the polar dissociation of an isolated ScCl$_3$(OH$_2$) molecule to ScCl$_3$⁻ and H$_2$O⁺ by electron impact was studied in PBE0-D3(BJ)//ωB97X-D3(BJ) (remark: not checked against measurements), where its reaction threshold energy from thermochemistry at 0 K equals 11.74 eV.
the gas-phase reaction Zr(OMe)4 + NH3 → Zr(NH2)(OMe)3 + MeOH was studied in transition-state theory on ωB97M-V//PBE0-D3(BJ) (remark: not checked against measurements; the saddle lies below the separated products; the barrier from the reactants' complex may be much higher), where its log10 of the pseudo-first-order rate constant in s⁻¹ at 100 Pa of co-reactant and 200 °C equals -1.7, its log10 of the pseudo-first-order rate constant in s⁻¹ at 100 Pa of co-reactant and 300 °C equals -0.8 and its log10 of the pseudo-first-order rate constant in s⁻¹ at 100 Pa of co-reactant and 400 °C equals -0.1.